Computed values

According to DFT (PBEsol), As3Ga4In2NSb2 in P1, no. 1 (remark: doubtful: it relaxed to a cell whose proportions differ from the given one's by over 8%) has a mean atomic volume of 23.8 Å3/atom. At the HSE06 hybrid DFT level, ruthenium monoboride in P63/mmc, no. 194 shows a density of electronic states g(E) within roughly 0.2 eV on either side of the Fermi level of 0.189 states/eV per atom and a ⟨vF⟩ of 8.967 10⁵ m/s. According to r2SCAN+rVV10, CMn2 in Pnnm, no. 58 has a mean atomic volume of 10.4 Å3/atom. According to HSE06 hybrid DFT, MoIr5 in Cmmm (at 12 GPa) has a mean atomic volume of 13.7 Å3/atom. According to PET-OMat-S (machine-learned potential), In2Al2P3Bi in Amm2 has a heat of formation of -0.21 eV per atom. At the DFT (PBEsol) level, As3Cd2PPbSn in P1, no. 1 shows a Hill shear modulus of 22.66 GPa, an E_Hill of 59.58 GPa, a polycrystalline Poisson's ratio ν (Hill average) of 0.315, an aggregate compressional wave velocity VP of 3.739 km s⁻¹, an isotropic aggregate VS of 1.944 km s⁻¹ and a Debye temperature from elastic constants of 213.5 K. According to PET-MAD-S 1.6 (machine-learned potential), AgCuIn in I4mm, no. 107 has a frequency of the lowest Γ-point optical mode (negative values denote imaginary frequencies) of 110.1 1/cm. At the HSE06 hybrid DFT level, AuCuSb2Se4 in I-4, no. 82 shows a heat of formation of -0.01 eV per atom.